Computed values

DFT (r2SCAN) gives a vacant zirconium site in monoclinic ZrO2 (charge state -4) (remark: such values missed their lab check, which had only other elements) an initial-state Zr 3d binding-energy shift from the perfect crystal (one atom 3.2 Å from the defect's centre) of -1.02 eV, an initial-state Zr 3d binding-energy shift from the perfect crystal (one atom 3.3 Å from the defect's centre, the lower in value of 2 sorts there) of -0.89 eV, an initial-state Zr 3d binding-energy shift from the perfect crystal (one atom 3.3 Å from the defect's centre, the higher in value of 2 sorts there) of -0.77 eV, an initial-state Zr 3d binding-energy shift from the perfect crystal (one atom 3.4 Å from the defect's centre, the lower in value of 2 sorts there) of -0.95 eV, an initial-state Zr 3d binding-energy shift from the perfect crystal (mean over 2 atoms 3.4 Å from the defect's centre, the higher in value of 2 sorts there) of -0.76 eV and an initial-state Zr 3d binding-energy shift from the perfect crystal (one atom 3.5 Å from the defect's centre) of -0.77 eV.